[DFT (r2SCAN)] Ta3W4 (space group I4/mmm, No. 139): absorptive part of the interband relative permittivity at 0.5 eV = 20, absorptive part of the interband relative permittivity at 0.75 eV = 27, absorptive part of the interband relative permittivity at 1 eV = 38, absorptive part of the interband relative permittivity at 1.25 eV = 29, absorptive part of the interband relative permittivity at 1.5 eV = 26, absorptive part of the interband relative permittivity at 2 eV = 21
[r²SCAN+U shifted to the HSE06 gap] Mg4FeO5 (space group P-1, No. 2): refractive index at 589 nm at 25° to the c axis = 1.82, refractive index n at 17° from [100] (λ = 589 nm) = 1.82, RI at 589 nm (vibration direction 36° from b) = 1.83